Formula & Space group & Method & Remark & Highest optical phonon frequency at Γ [1/cm] \\
\hline
Pd$_4$Te$_3$SeCl$_8$ & Cm & MACE-MPA-0+D3(BJ) (machine-learned potential) & without LO-TO splitting & 261 \\